Simulation summary

| crystal | case | theory | remark | result |
|---|---|---|---|---|
| A-La2O3 | H–O complex (H_i–O_i), charge -1, at a 6-fold site of O, C2h symmetry, local vibrational mode: the highest of 5, a bend or wag of H across its bonds to O and O | PBEsol at r2SCAN's lattice | the structure may be metastable in r2SCAN | vibrational wavenumber in the harmonic approximation using a cell with 70 sites and a single k point 1239 cm-1 |
| MoCl5* → MoCl4* + Cl* on Si-terminated tetragonal MoSi2(112) with 4.8 Cl/nm² preadsorbed | simulation cell of 1.24 nm² in the surface plane | optB88-vdW//rev-vdW-DF2 | the same calculation in rev-vdW-DF2 missed its lab check on clean surfaces' barriers; the surface itself rearranges; the layer rearranges into a higher form than its reference, and a lower one may exist; it may split as it lands | transition-state energy relative to the adsorbed reactant 0.52 eV |
| clean GaN(11-20) surface | reaction Mg(C5H5)2(g) → MgC5H5* + C5H5* (dissociative adsorption; MgC5H5 goes to the Ga atom and C5H5 to the N atom) at two top atoms that face each other across a trough (bare Ga and bare N), 1.14 nm² slab cell | RPBE//r2SCAN+rVV10 | r2SCAN+rVV10 missed its lab check on barriers; a higher saddle may lie on the way; a lower path may exist; crowded by its periodic images; one fragment hasn't reached its own site; the saddle covers only a later part of the step; the saddle covers only part of the step | reverse barrier 1.43 eV |
| amorphous ZrO2 between Pt(111) electrodes | O atom (bonded to 3 Zr at 2.04 to 2.16 Å; 4.5 Å into the amorphous ZrO2 from the electrode's outer plane) in a stack | LAK ΔSCF on r2SCAN geometries | atoms' shifts narrowly missed their lab check; one small model of the interface; the shift's zero is unsure by a few tenths of an eV | EB − ⟨EB⟩ for O 1s (average taken in amorphous ZrO2, 3–5.5 Å from the metal) 0.08 eV |
| polar orthorhombic (Pca21) ZrO2 with Ho on 6.25% of the cation sites and compensating vacancies on 1.56% of the O sites | fully relaxed, one Zr30Ho2O63 SQS, uniform switching through the tetragonal P4_2/nmc structure | HSE06 on r2SCAN+rVV10 geometries | not checked against measurements | activation barrier for ferroelectric switching 31.0 meV per formula unit |
| Fe on Si's site near the interface of pseudomorphic Si0.75Ge0.25 on Si(001) | 2.1 Å into the Si0.75Ge0.25 from interface 1, site bonded to 4 Si | HSE06 hybrid DFT | one site in one model | vertical trap level above EV of Si0.75Ge0.25, charge state 0 → -1 0.28 eV; E_rel (q: 0 → -1, after the vertical transition) 0.08 eV; mass-weighted atomic displacement on charge capture or emission, ΔQ (0/-1) 1.5 amu^½ Å |
| interstitial O near the interface of orthorhombic HfO2(100) on amorphous SiO2 | 1.2 Å into the amorphous SiO2 from interface 1, bonded to 2 O at charge +2, bonded to 1 Hf + 1 Si at charge -2 | HISS | one site in one model; a metastable level in HSE06; the same calculation in HSE06 missed its lab check | ε(0/-1) − E_VBM (orthorhombic HfO2) 3.27 eV |
| AlOF in amorphous form | ligand transfer F* + Ga(NMe2)3 → NMe2* + GaF(NMe2)2, which hands NMe2 to a top Al atom (originally bonded to 4 F and 2 O), lateral cell area of 1.39 nm² | transition-state theory on r2SCAN+rVV10 | this method missed its lab check on barriers; a higher saddle may lie on the way; a lower path may exist; one site of one small amorphous model; the barrier may be largely the molecule's release from another site; the starting site has a lower form | log10 of the rate constant (s⁻¹) from the adsorbed state at 150 °C -29.1; log10 of the rate constant (s⁻¹) from the adsorbed state at 250 °C -21.3; log10 of the rate constant (s⁻¹) from the adsorbed state at 350 °C -16.0 |
| bilayer of GaSe-type GaInSe2 (Se-In-Ga-Se from the bottom) on ZrSe2 midway between AbC AbbA and AbC BccB stacking | stacking notation starts at the bottom, capitals mark anions, common in-plane lattice imposed on the layers | r2SCAN+rVV10 | not checked against measurements | energy relative to AbC AbbA stacking 19.63 meV per unit cell; vertical distance between the nearest atomic planes of adjacent layers 3.269 Å; potential step ΔV (upper minus lower vacuum) 324.1 mV |
| gaseous ZrHF | name: fluorohydridozirconium | G0W0@ωB97X-D3(BJ)//ωB97X-D3(BJ) | not checked against measurements | vertical ionization energy from occupied level 7 (counted from the HOMO, degenerate levels as one) 36.5 eV; vertical ionization energy from occupied level 8 (counted from the HOMO, degenerate levels as one) 37.8 eV; vertical ionization energy from occupied level 9 (counted from the HOMO, degenerate levels as one) 38.7 eV |
| missing arsenic atom near the interface of In0.5Al0.5As coherently grown on In0.5Ga0.5As(001) | 6.6 Å into the In0.5Ga0.5As from interface 1, at a site bonded to 2 Ga + 2 In, Fermi level at the VBM of In0.5Ga0.5As, against grey As | HISS | one site in one model; not converged with the cell's size; not checked against measurements | formation energy of the defect with charge q = -1 4.24 eV |
| β-Si3N4(10-10) with NH2 and NH coverages of 4.5 and 4.5 nm⁻² | etch step (*N)SiF3 + HF(g) + NH3(g) → *NH + NH3(g) + SiF4(g) (HF breaking the last Si-N back bond, with NH3 as the proton's relay; once the site has reacted with 2 HF; the site also has a dative bond to *NH2), periodic slab with a lateral area of 1.32 nm² | transition-state theory on HSE06-D3(BJ)//r2SCAN+rVV10 with a ωB97M-V cluster correction | r2SCAN+rVV10 missed its lab check on barriers; the products lie above the transition state; this method's largest rise lies between other states | log10 of the rate constant in s⁻¹ for reaction from the adsorbed state at 25 °C -5.2; log10 of the rate constant in s⁻¹ for reaction from the adsorbed state at 250 °C 2.1; log10 of the rate constant in s⁻¹ for reaction from the adsorbed state at 600 °C 6.0 |